abstraction reaction MoOCl4 + CH3 → MoOCl3 + CH3Cl in the gas phase; ωB97X-D3(BJ); partial atomic charge (Hirshfeld) on Mo in product 1: 0.76 e; length of the newly formed C–Cl bond in the second product: 1.77 Å; BO_Mayer(C–Cl) of the new bond in product 2: 0.97; C Hirshfeld charge (product 2): -0.08 e